DFT results

| Formula | System | Functional | Remark | Result |
|---|---|---|---|---|
| vacuum-separated HfO2 (101) slab containing 8 cation planes and constructed from the non-centrosymmetric orthorhombic structure (space group Pca2_1) | slab at +1.5% equibiaxial strain, polar axis along [001], coverage of 1 OH⁻ (positive face) and 1 H⁺ (negative face) per 37 Å² | r²SCAN+rVV10 | not checked against measurements; sensitive to the arrangement of H; the k-mesh can miss a band edge | ionization energy (IE) of the surface toward which the polarization points 6.93 eV; VBM depth below the vacuum level of the negative polar face 5.29 eV; electron affinity χ of the positively poled surface 3.30 eV; E_vac − E_CBM at the negative polar face 1.66 eV; calculated bandgap energy (counting any surface states) 3.63 eV |
| a free-standing (-101) film of 7 cation layers cut from monoclinic (P21/c) ZrO2 | bare | one-shot HSE06 on r²SCAN+rVV10 orbitals and geometries | this method missed its lab check; the k-mesh can miss a band edge | IP (bulk VBM, average of both sides) 7.42 eV |
| a free-standing (010) film of 6 cation layers cut from monoclinic (P21/c) Hf0.5Zr0.5O2 | Hf and Zr in alternate planes, with 1 HF taken up on each face per 27 Å² cell | r²SCAN+rVV10 | the same calculation in HSE06 missed its lab check; sensitive to the arrangement of H; the k-mesh can miss a band edge | IP (bulk VBM, average of both sides) 7.84 eV |